Computed values

Crystal, Symmetry, Theory, Result
CsRbHgF6, P3m1, DFT-r2SCAN, mean Bader charge (Cs) 0.95 e; mean Bader charge (Rb) 0.93 e; mean Bader charge (Hg) 1.78 e; mean Bader charge (F) -0.61 e
La3MgAlTe7, P6_3, r2SCAN+rVV10 shifted to the HSE06 gap, theoretical onset above band gap 0.35 eV; onset of direct absorption at 10 per μm 2.64 eV; direct absorption at 589 nm 0.00 per μm; efficiency of an ideal solar cell 0.5 μm thick by direct absorption 12.3 %
NaUBr6, C2, DFT-HSE06, sizes of the largest moments within atomic spheres (U) 1.16 μB
RbKSeO3, P-3m1, DFT-r2SCAN, volume 19.8 Å³/atom
YPdAg, Cmcm, DFT-r2SCAN, theoretical band gap 0.00 eV
ZrTiNi2Ge4, P4mm, DFT-r2SCAN, energy of formation -0.51 eV/atom
InSn, P4/mmm, DFT-r2SCAN, interband ε2 (0.5 eV) 123; interband ε2 (0.75 eV) 54; interband ε2 (1 eV) 37; interband ε2 (1.25 eV) 40; interband ε2 (1.5 eV) 48; interband ε2 (2 eV) 21
MgNiAs, P4/nmm, DFT-r2SCAN, unscreened plasma energy of free electrons 4.02 eV; least unscreened plasma energy over polarisations 3.57 eV; lowest plasmon 17.52 eV; sunlight absorbed by an opaque piece 54 %; daylight through a 10 nm film 46 %; width of hyperbolic range 0.00 eV